Computed values

| crystal | symmetry | system | method | remark | ¹⁹F isotropic hyperfine interaction A_iso [MHz] | ¹⁹F axial hyperfine parameter (A∥ − a_iso)/2 [MHz] | atomic spin population (Voronoi partitioning) [electrons] |
|---|---|---|---|---|---|---|---|
| α-quartz silica | P3_221 | As–F defect pair (As_Si–F_O), charge +1, spin 1/2, about C1 symmetry, nucleus: F with 1 Si at 1.58 Å, part of the defect, 2.97 Å from the atom with the most spin | DD-PBE0 on HSE06 geometries | this charge is never the stable one | 6.50 | 2.04 | 0.001 |
| baddeleyite-type hafnium oxide | - | F–F defect pair (F_O–F_i), charge -1, spin 1/2, on the O site with 3 Hf at a mean 2.08 Å, about C1 symmetry, nucleus: F with 3 Hf at 2.18 to 2.30 Å, 1 F at 2.23 Å and 1 O at 2.39 Å, part of the defect, 2.3 Å from the atom with the most spin | DD-PBE0 on HSE06 geometries | - | 5.63 | 4.93 | 0.007 |